Calculated properties

r2SCAN meta-GGA run on tetragonal NaAg4I5 (I4/mmm) (remark: doubtful: two programs disagree under PBEsol) finished: signed birefringence (nε − nω) = -0.020
DFT (PBEsol) run on trigonal Sr2H3Br (P-3m1), lattice parameters set to Ba2H3Br values (remark: doubtful: two programs disagree under PBEsol) finished: signed birefringence (nε − nω) = -0.109
DFT (PBEsol) run on cubic Ba2ZnTeO6 (Fm-3m) finished: signed birefringence (nε − nω) = 0.000
DFT (PBEsol) run on hexagonal LuAuO2 (P63/mmc) (remark: doubtful: two programs disagree under PBEsol) finished: signed birefringence (nε − nω) = -0.192
DFT-LDA run on cubic PbTiF6 (Fm-3m), uniaxially strained by +3% along [001] (remark: doubtful) finished: signed birefringence (nε − nω) = -0.004
AK13 run on NbIrSn (F-43m) finished: signed birefringence (nε − nω) = 0.000
DFT (PBEsol) run on ZnGaPS (R3m) finished: signed birefringence (nε − nω) = -0.060
DFT (PBEsol) run on BaSrAlNbO6 (F-43m) finished: signed birefringence (nε − nω) = 0.000
DFT (PBEsol) run on rhombohedral Sr3VBiO8 (R3m) (remark: doubtful: two programs disagree under PBEsol) finished: signed birefringence (nε − nω) = -0.057
DFT (PBEsol) run on Pb2AlTaO6 (Fm-3m) finished: signed birefringence (nε − nω) = 0.000
DFT (PBEsol) run on cubic BaSrZrPdO6 (F-43m) finished: signed birefringence (nε − nω) = 0.000
r2SCAN meta-GGA run on tetragonal CaGa2SiN4 (I-42m), at a pressure of 6 GPa (remark: doubtful: two programs disagree under PBEsol) finished: signed birefringence (nε − nω) = -0.067
DFT (PBEsol) run on tetragonal B4CO4 (I-4) finished: signed birefringence (nε − nω) = 0.011
DFT (PBEsol) run on KVCl6 (F-43m) finished: signed birefringence (nε − nω) = 0.000
DFT (PBEsol) run on tetragonal RbNaLi2S2 (P4mm) finished: signed birefringence (nε − nω) = -0.022
DFT-LDA run on cubic MgCd3Se4 (P-43m) finished: signed birefringence (nε − nω) = 0.000